DFT results

| Formula | Space group | Method | Result |
|---|---|---|---|
| Ti2TaAl3 | Cmmm | r2SCAN | NN Al–Al separation 2.80 Å; nearest-neighbour bond length d(Ti–Ta) 2.81 Å |
| PrMo6Se8 | R-3 | r2SCAN | Im ε_inter at ħω = 3 eV 13; Im ε_inter at ħω = 5 eV 13 |
| AgIrLa2Mg4 | #38 | r2SCAN | ΔH_f -0.4 eV/atom |
| F7Na2RhZn | #74 | r2SCAN shifted to the HSE06 gap | long-wavelength refractive index 1.53; clamped-ion dielectric permittivity ε(∞) 2.35; 589 nm refractive index 1.55; long-wavelength Δn 0.037; birefringence at a wavelength of 589 nm 0.042; V_d 49 |
| Nb2Mo | I4/mmm | r2SCAN | average Bader volume of Nb 16.4 Å³; average Bader volume of Mo 18.5 Å³ |
| C9H11ClN4 | #2 | r2SCAN+rVV10 | electric field gradient V_zz at Cl 34.5 ×10²¹ V/m²; (V_xx − V_yy)/V_zz at the Cl site 0.21; abs(C_Q) for Cl 68.2 MHz; maximum chlorine nuclear quadrupole resonance (NQR) frequency 34.3 MHz |
| Cu4RuSc5 | #123 | r2SCAN | plasma energy 4.96 eV; rms electron group velocity at E_F 4.96 ×10⁵ m/s; ρλ 10.4 ×10⁻¹⁶ Ω m²; smallest intraband plasma frequency 4.95 eV; largest principal value of ω_p 4.96 eV; ρλ product along the best axis 10.1 ×10⁻¹⁶ Ω m² |
| Al2Se2SrTe2 | #66 | r2SCAN+SOC | magnitude of the valence-band spin splitting 0.00 meV; spin-splitting parameter α of the valence band 0.00 eV Å; conduction-electron spin splitting 0.00 meV; spin-splitting parameter α of the conduction band 0.00 eV Å |
| Ba4Fe3Se10 | #14 | r2SCAN+rVV10 | compression modulus 41 GPa |
| M-ErO4Ta | - | r2SCAN | electron effective mass 1.60 m0 |
| CaN6Sc3Zr2 | #12 | r2SCAN | ΔH_f -2.0 eV/atom |
| MoO5P | #62 | r2SCAN+U shifted to the HSE06 gap | index of refraction for a-polarized light (589 nm) 2.17; refractive index n along [010] at λ = 589 nm 2.00; n_c(589 nm) 1.94 |